Calculated properties

We ran HSE06 on an adatom of Br on free-standing monolayer h-BN (remark: lacks dispersion, which matters here; such sites, shapes and spins missed their lab check) and found that its Br–B bond length to the nearest neighbor (q = -1) is 3.04 Å and its net atomic charge of Br from Bader analysis, charge state -1 is -0.89 e.